Compound; Symmetry; Case; Functional; Remark; Substitutional energy [eV]
CaIrO3-type MgO3Si; -; Si-site B, substituted fraction x = 1/12; DFT (PBEsol); -; 5.07
As5Ga2In6Sb3; Cm; Sb-site P (site 2 of 3), substituted fraction x = 1/6; MS0; doubtful: it includes the strain energy of another functional's geometry; -0.02
ordered Cd0.75Zn0.25Te; Pm; Cd-site In (site 1 of 3), substituted fraction x = 1/12; DFT (r2SCAN); doubtful; 1.05
Ag3Cu2; R-3m; Cu-site Fe (next to 3 Ag and 9 Cu), substituted fraction x = 1/16; r²SCAN+rVV10; doubtful: it includes the strain energy of another functional's geometry; 0.68